| Compound | Case | Method | Remark | Result |
|---|---|---|---|---|
| amorphous InGaZnO4 generated with a cooling rate of 270 K/ps | Zn atom (bonded to 4 O; 3.69 Å from the defect) at an O vacancy holding one H (charge +1; as H on metal; the missing O was bonded to 2 In, 1 Ga and 1 Zn; nearest metals Ga at 1.8 Å, Zn at 2.2 Å, In at 2.6 Å, In at 2.8 Å and Ga at 3.3 Å) | r²SCAN | such values missed their lab check; a learned potential made the glass | ⁶⁷Zn quadrupolar coupling constant C_Q 25.0 MHz; quadrupole asymmetry parameter η 0.68 |
| SiHF* -> SiH* + F* on PtSi(011) with Si termination, in the b < a < c setting | - | r2SCAN+rVV10//rev-vdW-DF2 | not checked against measurements | energy of reaction with all species adsorbed separately -0.51 eV |
| indium gallium oxide (amorphous, 1 In per 1 Ga) | O atom (bonded to 2 In and 1 Ga; 3.89 Å from the defect) at interstitial H (charge -1; as a hydroxyl; nearest metals In at 2.4 Å, Ga at 2.5 Å, In at 2.5 Å, In at 2.7 Å and Ga at 3.0 Å) | HSE06 on r2SCAN geometries | such values missed their lab check; a learned potential made the glass; metals trap two of the electrons, and in HSE06 such forms are almost never as stable as charge +1; includes a lasting rearrangement of the glass | electric quadrupole coupling constant C_Q of the O-17 nucleus 4.42 MHz |
| gas-phase PH2(OH) fragmentation yielding PH2 and OH | - | PBE0-D3(BJ)//ωB97X-D3(BJ) | not checked against measurements | bond cleavage energy at 0 K 3.65 eV |
| amorphous Si2N2O surface model with NH2, OH and NH groups at respective areal densities of 1.7, 3.4 and 3.4 nm⁻² | reaction O-H* + PH2(tBu) → O-PH(tBu)* + H2 (PH2(tBu) = (tert-butyl)phosphine), 1.18 nm² periodic slab model | rev-vdW-DF2//r2SCAN+rVV10 | not checked against measurements; its edge-sharing tetrahedra may be unusually reactive; one patch of a glass that a learned potential made; the gaseous product is hardly bound there; the slab has a lower form | reaction energy to the adsorbed products, relative to the separated reactants -0.03 eV |
| indium zinc oxide (amorphous, 2 In per 1 Zn) | O atom (bonded to 4 In; 2.92 Å from the defect) at an O vacancy (charge 0; the missing O was bonded to 3 In; nearest metals In at 1.4 Å, In at 2.1 Å, In at 2.4 Å, In at 3.3 Å and In at 3.3 Å) | r²SCAN | not checked against measurements; a learned potential made the glass; with the core hole its sign may differ | initial-state chemical shift of the O 1s binding energy from its mean in the defect-free film 0.27 eV; defect-induced initial-state shift in the O 1s binding energy of the same atom 0.11 eV |
| gas-phase reaction GaMe(NMe2)2 → GaMe(NMe2) + NMe2 | - | a collision-limit estimate on CCSD(T)//PBE0-D3(BJ) | not checked against measurements | log10 of an upper bound on the high-pressure rate constant in s⁻¹ at 200 °C -16.1; log10 of an upper bound on the high-pressure rate constant in s⁻¹ at 300 °C -9.9; log10 of an upper bound on the high-pressure rate constant in s⁻¹ at 400 °C -5.5 |
| Ru_2 on monolayer h-BN | lowest-energy structure found, unreacted with the surface | GGA-PBEsol | the same calculation in r2SCAN+rVV10 missed its lab check | energy gain per atom on clustering of isolated adatoms (positive if clustering is favourable) 1.23 eV; energy to remove one atom from the cluster as an isolated adatom 2.45 eV; ΔE per atom relative to bulk metal 4.92 eV; average binding energy per atom of the supported cluster, free-atom reference (positive = bound) 2.84 eV |
| bare GaAs(110) surface | surface Ga atom (bonded to 3 As, and to N of the adsorbate; 0.2 Å below the adsorbate-free surface's top heavy atom) beside intact adsorbed SiMe3(NMe2), surface coverage 0.74 nm⁻² | r2SCAN ΔSCF on r2SCAN+rVV10 geometries | its lab check passed, but had no case like this | Ga 2p3/2 binding energy shift relative to the substrate peak 0.12 eV; Ga 2p3/2 core-level shift excluding final-state screening, relative to the same line of the substrate -0.15 eV; Ga 2p3/2 XPS shift due to final-state effects, measured from the substrate's own peak 0.27 eV |
| short-circuited metal-insulator-metal stack (metal: Pd(111), insulator: wurtzite GaN(0001)) | sharp-interface monodomain model, 8 cation planes numbered from tail to head of P, Pd (fcc, Fm-3m) strained to the film's in-plane cell | r2SCAN+rVV10 | not checked against measurements | layer-averaged cation Bader charge (cation layer 1) 1.61 e; layer-averaged cation Bader charge (cation layer 2) 1.62 e; layer-averaged cation Bader charge (cation layer 3) 1.62 e; layer-averaged cation Bader charge (cation layer 4) 1.62 e; layer-averaged cation Bader charge (cation layer 5) 1.62 e; layer-averaged cation Bader charge (cation layer 6) 1.62 e |
| the gas-phase reaction Co(acac)(cod) → Co(acac) + cod | acac: acetylacetonato, cod: 1,5-cyclooctadiene | ωB97M(2)//PBE0-D3(BJ) | not checked against measurements; the functionals disagree widely; a ground state's spin is unsure | BDE at 298 K 236.0 kJ/mol |
| unsupported w-AlN(10-10) film (P6_3mc, 5 cation layers) | without adsorbed species | r2SCAN+rVV10 | this method missed its lab check | percent change in the distance between cation planes 1 and 2 with respect to the bulk (counting inward from each surface and averaging the two) -2.2 %; percent change in the distance between cation planes 2 and 3 with respect to the bulk (counting inward from each surface and averaging the two) -1.0 % |